Computed values

When NbZnPt2 (P4/mmm) is calculated with HSE06, the mean density of states in a window of roughly ±0.2 eV centred on EF is 0.424 states/eV per atom and the mean carrier speed at the Fermi energy is 4.813 10⁵ m/s.

When tetragonal MgGa₃ (P4/mmm) is calculated with r²SCAN, the mean density of states in a window of roughly ±0.2 eV centred on EF is 0.325 states/eV per atom and the mean carrier speed at the Fermi energy is 13.21 10⁵ m/s.

When Ti3CuB4 (Pmmm) is calculated with HSE06, the mean density of states in a window of roughly ±0.2 eV centred on EF is 0.257 states/eV per atom.

When tetragonal Mg₂Zr₂Zn (I4/mmm) is calculated with LDA, the mean density of states in a window of roughly ±0.2 eV centred on EF is 0.666 states/eV per atom.

We ran BEEF-vdW on monoclinic MnNi₂ (C2/m) (remark: not the ground state) and found that its mean density of states in a window of roughly ±0.2 eV centred on EF is 0.846 states/eV per atom, its spin polarisation in the vicinity of the Fermi level is -15.58 % and its maximum atom-resolved spin moment is 3.397 μ_B.

When tetragonal RuRh₄Ti₅ (P4/mmm) is calculated with HSEsol, the mean density of states in a window of roughly ±0.2 eV centred on EF is 0.749 states/eV per atom.

We ran HSE06 on trigonal TiTaHfRu₃ (P3m1) (at the lattice parameters of TiTaNbRu₃) and found that its mean density of states in a window of roughly ±0.2 eV centred on EF is 0.313 states/eV per atom.

When hexagonal MgTi₂B₆ (P6/mmm) is calculated with r²SCAN, the mean density of states in a window of roughly ±0.2 eV centred on EF is 0.195 states/eV per atom.

When tetragonal ordered Hf₀.₅Zr₀.₅VGe (I4mm) is calculated with r2SCAN+SOC, the mean density of states in a window of roughly ±0.2 eV centred on EF is 0.484 states/eV per atom.

We ran HSE06 on trigonal TiMoP₂ (P3̄m1) and found that its mean density of states in a window of roughly ±0.2 eV centred on EF is 0.315 states/eV per atom and its mean carrier speed at the Fermi energy is 4.383 10⁵ m/s.

We ran PBEsol+SOC on trigonal Eu₂O₂Se (P3̄m1) ([112̄0] axis strained uniaxially by -1%) and found that its mean density of states in a window of roughly ±0.2 eV centred on EF is 1.796 states/eV per atom, its maximum atom-resolved spin moment is 6.059 μ_B and its max. abs. orbital moment on a single atom is 0.950 μ_B.

When BaPtNiAs2 (I-4m2) is calculated with v2-sregTM, the mean density of states in a window of roughly ±0.2 eV centred on EF is 0.771 states/eV per atom.